When a Ga atom (bonded to 4 O at 1.80 to 1.86 Å) in amorphous In-Ga-O with In:Ga = 1:2 (sample 2, generated by quenching, no defect introduced) is calculated with r²SCAN (remark: such values missed their lab check; a learned potential made the glass), the C_Q (e²qQ/h) of ⁷¹Ga is 17.7 MHz and the η$_{Q}$ is 0.42.